Simulation summary

| compound | symmetry | system | functional | remark | result |
|---|---|---|---|---|---|
| CaZn2P2 | P-3m1, no. 164 | under biaxial strain of -3% in the (0001) plane | PBEsol | - | calculated band-gap energy 0.7 eV |
| ordered CoPt4Zn0.5Cd0.5 | I4/mmm, no. 139 | under an applied pressure of 10 GPa | PBEsol | - | volume per atom 14 Å³ per atom |
| SrHN | I4mm | - | r²SCANh | - | volume per atom 14 Å³ per atom |
| HfTa3CN3 | Amm2, no. 38 | - | TM | - | electronic density of states near the Fermi level (within about 0.2 eV) 0.298 states/eV per atom |
| Mg2CdZn2Se5 | I-4m2 | - | PBEsol | without LO-TO splitting | highest-frequency Γ mode without LO–TO splitting 333 1/cm |
| ordered MgHf0.5Zr0.5Rh2 | P4/mmm, no. 123 | - | r²SCAN | - | a 4.490 Å; lattice constant c 6.343 Å; crystal density 9.480 g/cm^3; mean nearest-neighbor separation 2.745 Å |
| B5N3PAs | Imm2, no. 44 | under an applied pressure of 2 GPa | r²SCAN | - | a 2.858 Å; b 2.869 Å; lattice constant c 20.18 Å; crystal density 4.053 g/cm^3; mean nearest-neighbor separation 1.725 Å; shortest B nearest-neighbour distance 1.657 Å |
| GaBNP | Pmc21, no. 26 | constrained to the AlBNP lattice | HSE06 | - | calculated smallest valence-to-conduction band gap at the same k-point 1.213 eV |
| MgSc2Ir | Fm-3m | - | HSE06 | - | electronic density of states near the Fermi level (within about 0.2 eV) 0.700 states/eV per atom; mean Fermi velocity ⟨v_F⟩ 3.257 10⁵ m/s |
| Ba3LaO4 | C2/m | -4.5% biaxial strain in the (001) plane | vdW-DF2 | - | electronic density of states near the Fermi level (within about 0.2 eV) 0.257 states/eV per atom; E(ε) − E(0) 42.80 meV per atom; average in-plane stress (σ_xx + σ_yy)/2 (tensile > 0) -7.459 GPa |
| BiGaSO6 | P312, no. 149 | - | MACE-MPA-0 (machine-learned potential) | - | heat of formation -1.3 eV/atom |
| ordered Mg0.2Zn0.8S0.6Te0.4 | R3m, no. 160 | - | PBEsol | - | heat of formation -0.6 eV/atom |